DFT results

r2SCAN with HSE06 band edges gives crystalline Ag3Mo on amorphous HfO2 with 4.5 O/nm² between them (remark: a learned potential made the glass; doubtful) a Schottky barrier Φ_p of 2.953 eV. a dielectric-dependent hybrid + SOC gives the SrSn0.75Ti0.25O3/PbTiO3 heterojunction, strained to PbTiO3 (001) a hole barrier from SrSn0.75Ti0.25O3 into PbTiO3 of -1.581 eV, a calculated E_g(SrSn0.75Ti0.25O3) of 5.407 eV and a calculated E_g(PbTiO3) of 2.467 eV.